AgF in Pm-3m (+2% (001) biaxial strain) was studied in SCAN (remark: doubtful), where its density of states within about 0.2 eV of the Fermi level equals 0.055 states/eV per atom.
Within DFT (r2SCAN), rock-salt BP is found to have a density of states within about 0.2 eV of the Fermi level of 0.340 states/eV per atom and a mean Fermi velocity of 12.08 10⁵ m/s.
Within DFT (PBEsol), V2O5 in I4/mmm is found to have a density of states within about 0.2 eV of the Fermi level of 0.313 states/eV per atom.
Within DFT (PBE), LiHg6Cd in P4/mmm (in the unit cell of LiAu6Cd) is found to have a density of states within about 0.2 eV of the Fermi level of 0.249 states/eV per atom.
Within DFT (r2SCAN), NaCl-type SnSb (+3% (001) biaxial strain) is found to have a density of states within about 0.2 eV of the Fermi level of 0.445 states/eV per atom, a mean Fermi velocity of 13.08 10⁵ m/s, an energy relative to the unstrained cell of 22.23 meV/atom and a mean in-plane stress, positive in tension of 3.718 GPa.
Within PW91, Fe2Co5Pt3 in P3m1 is found to have a density of states within about 0.2 eV of the Fermi level of 1.129 states/eV per atom, a spin polarisation near the Fermi level of -54.95 % and a largest spin moment on one atom of 2.531 μB.
Within DFT (LDA), Hf2TiVN4 in P4mm (-3.6% uniaxial strain along [100]) is found to have a density of states within about 0.2 eV of the Fermi level of 0.506 states/eV per atom.
MoReTe4 in P-6m2 was studied in SCAN, where its density of states within about 0.2 eV of the Fermi level equals 0.591 states/eV per atom.
KMnH3 in Pm-3m was studied in DFT (LDA) (remark: doubtful), where its density of states within about 0.2 eV of the Fermi level equals 0.404 states/eV per atom and its spin polarisation near the Fermi level equals -65.43 %.
Within DFT (PBEsol), FeCoAgPb in F-43m (remark: doubtful) is found to have a density of states within about 0.2 eV of the Fermi level of 0.648 states/eV per atom and a spin polarisation near the Fermi level of -47.27 %.
Within DFT (PBEsol), an ultrathin sheet of VS2 (in the unit cell of VSe2) (remark: doubtful) is found to have a density of states within about 0.2 eV of the Fermi level of 0.565 states/eV per atom and a largest spin moment on one atom of 0.583 μB.
Within RPBE+D3, CeZn5 in P6/mmm (+2.4% (11-20) biaxial strain) (remark: doubtful) is found to have a density of states within about 0.2 eV of the Fermi level of 1.157 states/eV per atom and a spin polarisation near the Fermi level of 61.21 %.